Simulation summary

clean Pd(111) surface, C atom (bonded to H, 2 C and Ru; C-C 1.43 to 1.44 Å, C-Ru 2.17 Å; one of 3 alike) of intact adsorbed Ru(EtCp)2, coverage 0.95 per nm²
functional: RPBE ΔSCF on r²SCAN+rVV10 geometries
remark: its lab check passed, but had no case like this; partly dissociated, with a bond stretched by over 18%
core-level C 1s binding energy (from the Fermi level, calibrated to one measured line): 284.51 eV